δ-AuSn, Pd on the Sn site (Pd_Sn), dopant: Pd, 25% by M06-SX -> density of states within about 0.4 eV of the Fermi energy 0.349 states/eV per atom